Within PBEsol on rescaled r2SCAN geometries, a free-standing (010) slab, 3 nm thick, of NiSi (No. 62) (thickness of 18 atomic planes) is found to have a density of states at the Fermi level of 0.284 states/(eV atom).